Calculated properties

| crystal | space group | theory | remark | energy relative to the composition-weighted average of CdIn2Se4 and CdSc2Se4 in their P-42m forms [meV per atom] |
|---|---|---|---|---|
| CdScInSe4 | P222 | HSE06 hybrid DFT | doubtful: it includes the strain energy of another functional's geometry | 8.888 |